{"formula": "Hf5NbRu6(001) surface", "sg": "Immm", "case": "20.3 Å thick film", "xc": "PET-MAD-S 1.6 (machine-learned potential)", "surface energy [J/m2]": 2.4}
{"formula": "WRuNi2", "sg": "I4/mmm", "case": "(100) surface, 7.3 Å film", "xc": "optPBE-vdW", "average DOS within approximately ±0.2 eV of the Fermi level [states/eV per atom]": 1.062}
{"formula": "Ag2CdGeS4", "sg": "Pmn21", "case": "Pb substituting for Ge, 1 in 4", "xc": "GGA-PBEsol", "ΔE_sub [eV]": 1.2}
{"formula": "Ba2SnGeO6", "sg": "P21", "xc": "DFT-LDA", "remark": "doubtful: it includes the strain energy of another functional's geometry", "E_f [eV per atom]": -2.6}